{"compound": "K2PdC2", "space_group": "P-3m1", "method": "GGA-PBEsol", "VRH shear modulus G [GPa]": 16.70, "VRH Young's modulus [GPa]": 43.68, "elastic tensor component C11 [GPa]": 38.76, "elastic tensor component C12 [GPa]": 17.33, "elastic tensor component C13 [GPa]": 11.05}
{"compound": "Pt2NCl", "space_group": "P-4m2", "method": "GGA-PBEsol", "VRH shear modulus G [GPa]": 28.86, "VRH Young's modulus [GPa]": 81.32, "elastic tensor component C11 [GPa]": 197.9, "elastic tensor component C12 [GPa]": 91.14, "elastic tensor component C13 [GPa]": 136.3, "elastic tensor component C33 [GPa]": 261.1}